First-principles data

compound	space group	system	theory	remark	result	measured
Ce2CuS4	I4/mmm, #139	-	DFT (r2SCAN)	-	density of states N(E) averaged over approximately EF ± 0.2 eV 0.983 states/eV per atom; spin polarisation in the vicinity of the Fermi level 90.62 %; maximum atom-resolved spin moment 0.833 μB	-
Zn6GaBi	R-3m	-	DFT-LDA	-	density of states N(E) averaged over approximately EF ± 0.2 eV 0.350 states/eV per atom	-
Hf3TiB4	Cmmm, #65	P = 9 GPa	DFT (PBE)	-	density of states N(E) averaged over approximately EF ± 0.2 eV 0.503 states/eV per atom	-
TiCuAl2	Imm2	+4.5% uniaxial strain along [010]	DFT (PBEsol)	-	density of states N(E) averaged over approximately EF ± 0.2 eV 0.832 states/eV per atom; ⟨vF⟩ 3.577 10⁵ m/s; energy relative to the unstrained structure 16.80 meV/atom; σ (uniaxial, tension positive) 7.894 GPa	-
Heusler Co2MnSi	-	+6.75% shear deformation between [110] and [001]	DFT (PBEsol)	-	density of states N(E) averaged over approximately EF ± 0.2 eV 0.302 states/eV per atom; ⟨vF⟩ 5.172 10⁵ m/s; spin polarisation in the vicinity of the Fermi level 95.33 %; maximum atom-resolved spin moment 2.934 μB; energy relative to the unstrained structure 24.53 meV/atom; tangential stress 10.89 GPa	unstrained Co2MnSi (Heusler, Fm-3m): ordered moment 3.57 μB (for Mn)
LiAg2Sn	Fm-3m	on the lattice of LiPd2Sn	DFT (r2SCAN)	-	density of states N(E) averaged over approximately EF ± 0.2 eV 0.199 states/eV per atom; ⟨vF⟩ 13.57 10⁵ m/s	-
Au7Cu3	C2	+3% biaxial strain in the (100) plane, other dimensions held	DFT (PBE)	doubtful: the k-mesh, or the interpolation on it, may be too coarse	density of states N(E) averaged over approximately EF ± 0.2 eV 0.344 states/eV per atom	-
NbTiCSi	P4/mmm, #123	P = 3 GPa	DFT (PBE)	-	density of states N(E) averaged over approximately EF ± 0.2 eV 0.441 states/eV per atom; ⟨vF⟩ 4.884 10⁵ m/s	-
MnFe5Co	Cm, #8	under biaxial strain of +1.5% in the (100) plane	DFT (PBE)	-	density of states N(E) averaged over approximately EF ± 0.2 eV 0.958 states/eV per atom; spin polarisation in the vicinity of the Fermi level 41.31 %; maximum atom-resolved spin moment 2.476 μB; energy relative to the unstrained structure 5.977 meV/atom; average of the two in-plane principal stresses (tension taken as positive) 5.250 GPa	-
Sc2Nb2Al3	P6/mmm, #191	-	DFT (PBE)	-	density of states N(E) averaged over approximately EF ± 0.2 eV 0.637 states/eV per atom	-
TaWSe4	P-6m2	-	optB88-vdW	-	density of states N(E) averaged over approximately EF ± 0.2 eV 0.444 states/eV per atom	-
ZrSi3C2Ge2	P3m1, #156	-	DFT (PBEsol)	-	density of states N(E) averaged over approximately EF ± 0.2 eV 0.335 states/eV per atom	-
WP	P63mc	-	RPBE	-	density of states N(E) averaged over approximately EF ± 0.2 eV 0.664 states/eV per atom	-
PbZn4Se5	I4/mmm	at 2 GPa	vdW-DF	-	density of states N(E) averaged over approximately EF ± 0.2 eV 0.146 states/eV per atom	-
Sr2ZrRuO6	I4/m	+2.4% uniaxial strain along [100]	rev-vdW-DF2	-	density of states N(E) averaged over approximately EF ± 0.2 eV 0.271 states/eV per atom; spin polarisation in the vicinity of the Fermi level -92.23 %; maximum atom-resolved spin moment 1.409 μB	-
AuGa3	Pm-3n	-	DFT (r2SCAN)	doubtful	density of states N(E) averaged over approximately EF ± 0.2 eV 0.389 states/eV per atom	-
SnSi3C2Ge2	Pm, #6	-	DFT (PBE)	-	density of states N(E) averaged over approximately EF ± 0.2 eV 0.056 states/eV per atom	-
RuAgCuIn	Pmmm, #47	-	LAK	-	density of states N(E) averaged over approximately EF ± 0.2 eV 0.704 states/eV per atom; ⟨vF⟩ 3.446 10⁵ m/s	-
Nb4Ta2C3	C2/m	-	DFT (r2SCAN)	-	density of states N(E) averaged over approximately EF ± 0.2 eV 0.264 states/eV per atom	-
TiNbVN3	Imm2, #44	(100) in-plane biaxial strain of +4.5%, no out-of-plane cell relaxation	DFT-LDA	-	density of states N(E) averaged over approximately EF ± 0.2 eV 0.612 states/eV per atom; average of the two in-plane principal stresses (tension taken as positive) 29.13 GPa	-
TiNbMoSi6	P2	+2.4% biaxial strain in the (001) plane	DFT (r2SCAN)	-	density of states N(E) averaged over approximately EF ± 0.2 eV 0.305 states/eV per atom	-
TiMoCoAl	Pmmm, #47	under biaxial strain of -3% in the (010) plane	DFT (PBE)	-	density of states N(E) averaged over approximately EF ± 0.2 eV 1.079 states/eV per atom; ⟨vF⟩ 2.899 10⁵ m/s; energy relative to the unstrained structure 25.25 meV/atom; average of the two in-plane principal stresses (tension taken as positive) -9.630 GPa	-
K2Cd3Ga3	R3m, #160	-	PBE+D3	-	density of states N(E) averaged over approximately EF ± 0.2 eV 0.374 states/eV per atom	-
PdCo3GeSi3	R3, #146	-	DFT (PBEsol)	-	density of states N(E) averaged over approximately EF ± 0.2 eV 0.441 states/eV per atom	-
TaSi2	Fm-3m	-	r2SCAN+rVV10	-	density of states N(E) averaged over approximately EF ± 0.2 eV 0.623 states/eV per atom; E − E(MoSi2-type) 874.8 meV/atom	-
PbSi4C3Ge2	R3m, #160	-	DFT-LDA	-	density of states N(E) averaged over approximately EF ± 0.2 eV 0.159 states/eV per atom	-
Sr2NbWO6	P4/m, #83	P = 4 GPa	DFT-LDA	-	density of states N(E) averaged over approximately EF ± 0.2 eV 0.223 states/eV per atom	-
Co3PbN	Pm-3m, #221	-	DFT (r2SCAN)	-	density of states N(E) averaged over approximately EF ± 0.2 eV 0.296 states/eV per atom; spin polarisation in the vicinity of the Fermi level -48.49 %; maximum atom-resolved spin moment 1.384 μB	-
Zr2V3W4Mo	Cmm2, #35	-	LAK	-	density of states N(E) averaged over approximately EF ± 0.2 eV 0.927 states/eV per atom	-
PtZnSeTe	P4/mmm, #123	-	optB88-vdW	-	density of states N(E) averaged over approximately EF ± 0.2 eV 0.354 states/eV per atom; ⟨vF⟩ 9.502 10⁵ m/s	-
PtAgCuAl	Pmmm, #47	P = 6 GPa	DFT (PBEsol)	-	density of states N(E) averaged over approximately EF ± 0.2 eV 0.361 states/eV per atom; ⟨vF⟩ 7.143 10⁵ m/s	-
metallic silver (Ag)	R-3m, #166	+1.5% axial strain in the [1-100] direction	SCC-DFTB (tight binding)	-	density of states N(E) averaged over approximately EF ± 0.2 eV 0.345 states/eV per atom; ⟨vF⟩ 11.20 10⁵ m/s; energy relative to the unstrained structure 0.857 meV/atom; σ (uniaxial, tension positive) 0.736 GPa	-